When a neutral Ir-on-Si antisite (5-fold site) in LaIrSi3 (space group I4mm) (25-atom cell) is calculated with r2SCAN, the average outward movement of the atoms coordinating the defect site is -0.008 angstrom and the largest displacement magnitude among host-lattice atoms is 0.046 angstrom.